{"formula": "Ba3Lu2O6", "sg": "I4/mmm", "xc": "WC", "computed band gap Eg [eV]": 2.40}
{"formula": "(010) TiAl surface", "sg": "Pmma", "case": "9.7-Å-thick slab", "xc": "DFT (r2SCAN)", "γ_surf [J/m^2]": 1.65}
{"formula": "VMoFe2", "sg": "P4/mmm", "xc": "DFT (PBEsol)", "bulk modulus K [GPa]": 269}
{"formula": "Rh4InSn6", "sg": "I-42m", "case": "(100) surface, 10.3 Å film", "xc": "WC", "average DOS within approximately ±0.2 eV of the Fermi level [states/eV per atom]": 0.453}
{"formula": "In6SSe8", "sg": "Cm", "case": "neutral missing In atom (V_In) (site 2 of 6), supercell size: 45 atoms", "xc": "DFT (LDA)", "remark": "doubtful: the cells may differ in a second way, such as a distortion that only some of them made, so their differences needn't come from the stated change", "computed largest energy gap near the Fermi level [eV]": 0.310, "computed gap between the highest occupied and lowest unoccupied levels [eV]": 0.000}
{"formula": "MgLaCu2Ga2", "sg": "C2/m", "case": "neutral La-on-Cu antisite, 24-atom cell, from the pure elements", "xc": "r2SCAN+SOC", "remark": "doubtful: it includes the strain energy of another functional's geometry", "ΔEf [eV]": 1.56}
{"formula": "Ni3CuO", "sg": "Pm-3m", "case": "neutral missing O atom (V_O), supercell size: 40 atoms", "xc": "PBEsol+DMFT", "maximum dynamically screened moment of a d shell in the paramagnetic state [Bohr magnetons]": 0.458, "largest unscreened (instantaneous) d-shell local moment [Bohr magnetons]": 1.051}
{"formula": "TiV3C2P2", "sg": "P3m1", "xc": "hybrid DFT (HSE06)", "average DOS within approximately ±0.2 eV of the Fermi level [states/eV per atom]": 0.282}
{"formula": "SnSi2", "sg": "P2/m", "xc": "PBE0", "computed largest energy gap near the Fermi level [eV]": 1.117, "computed gap between the highest occupied and lowest unoccupied levels [eV]": 1.117}
{"formula": "(10-10) MgCd2Se3 surface", "sg": "P-3m1", "case": "10.3-Å-thick slab", "xc": "TASK", "computed band gap Eg [eV]": 1.33}
{"formula": "PtTe2", "sg": "P-3m1", "case": "substitutional Cd on the Pt site (Cd_Pt), site fraction 1/9", "xc": "hybrid DFT (HSE06)", "average DOS within approximately ±0.4 eV of the Fermi level [states/eV per atom]": 0.313}
{"formula": "(110) RuPdZnGa surface", "sg": "F-43m", "case": "8.5-Å-thick slab", "xc": "MS0", "average DOS within approximately ±0.2 eV of the Fermi level [states/eV per atom]": 0.515}
{"formula": "BaZnIn4", "sg": "P21/m", "xc": "hybrid DFT (HSE06)", "average DOS within approximately ±0.4 eV of the Fermi level [states/eV per atom]": 0.361}
{"formula": "La3NOS2", "sg": "C2/m", "xc": "DFT (LDA)", "computed largest energy gap near the Fermi level [eV]": 1.870, "computed gap between the highest occupied and lowest unoccupied levels [eV]": 1.870}
{"formula": "(100) FeGaAl surface", "sg": "I4mm", "case": "12.1-Å-thick slab", "xc": "DFT (r2SCAN)", "mean NN distance [Å]": 2.526, "film thickness (nucleus to nucleus) [Å]": 11.16, "shortest interatomic contact [Å]": 2.468}
{"formula": "beta-FeSi2", "lab value": "band gap 0.87 eV (β, pseudo-direct, approximate)", "xc": "hybrid DFT (HSE06)", "computed largest energy gap near the Fermi level [eV]": 1.655, "computed gap between the highest occupied and lowest unoccupied levels [eV]": 1.655}